DFT results

RS-DDH run on Bi2O4Sr (space group C2/m), Y incorporated on the Bi sublattice (Y_Bi) (site 2 of 2), sublattice concentration 1/8 finished: calculated largest spacing between adjacent energy levels near the Fermi level = 4.093 eV, calculated highest occupied to lowest unoccupied eigenvalue gap = 4.093 eV
HISS run on Cu2P3Zr2 (space group P-1), As incorporated on the P sublattice (As_P) (next to 4 Cu and 3 Zr), sublattice concentration 1/12 finished: density of states within about 0.4 eV of the Fermi energy = 0.265 states/eV per atom
DFT (PBEsol) run on Pd2SnSr5 (space group Fmmm), neutral Sr vacancy defect (v_Sr) (3-fold site), 32 atoms per supercell, pure elements as reference finished: E_f = 1.65 eV
PBEsol+SOC run on MnNbRuTi (space group P4mm), (110)-oriented surface, 6.4 Å thick finished: calculated electronic band gap = 0.00 eV
vdW-DF3-opt2 run on Pb4SSnTe4 (space group Cm), (010)-oriented surface, 9.1 Å thick finished: calculated minimum vertical band gap = 0.858 eV
rMS-RPBEl run on FeSi2Zr6 (space group P31m), Pb incorporated on the Si sublattice (Pb_Si), sublattice concentration 1/6 finished: density of states within about 0.4 eV of the Fermi energy = 1.031 states/eV per atom
hybrid DFT (HSE06) run on B3O15P3Pb2Sr (space group C2) finished: ΔH_mix relative to PbBPO5 (P3221) and SrBPO5 (P3221) = 0.119 meV per atom
hybrid DFT (HSE06) run on VNiSi (space group Pnma), (100) surface, 11.8 Å film finished: electron work function = 4.80 eV
DFT (r2SCAN) run on Sc5Rh4Sn (space group P4/mmm) finished: density of states within about 0.4 eV of the Fermi energy = 0.403 states/eV per atom
hybrid DFT (HSE06) run on Al3Fe2Ru (space group P4/mmm) finished: density of states within about 0.2 eV of the Fermi energy = 0.342 states/eV per atom, spin polarization around the Fermi energy = -17.81 %, largest local spin magnetic moment μ_spin = 2.510 μB
r²SCAN+SOC run on Hf2MoPd (space group Fm-3m), neutral Pd vacancy defect (v_Pd), 32-site supercell finished: density of states within about 0.4 eV of the Fermi energy = 0.567 states/eV per atom
hybrid DFT (HSE06) run on Ge2LaNi (space group Pnma), (001)-oriented surface, 5.2 Å thick (remark: doubtful) finished: density of states within about 0.2 eV of the Fermi energy = 0.311 states/eV per atom
hybrid DFT (HSE06) run on Pt3Sn2 (space group Pnma), (001)-oriented surface, 8.8 Å thick finished: calculated electronic band gap = 0.00 eV
DFT (r2SCAN) run on Be2MgS3 (space group Cc), (010)-oriented surface, 10.9 Å thick finished: electron affinity = 2.49 eV
DFT (PBEsol) run on In4LaPd2Y (space group Amm2) finished: Θ_D (elastic) = 240.2 K
hybrid DFT (HSE06) run on Ir4Mn (space group I4/m), (110)-oriented surface, 8.5 Å thick (remark: not the ground state) finished: electron work function = 5.15 eV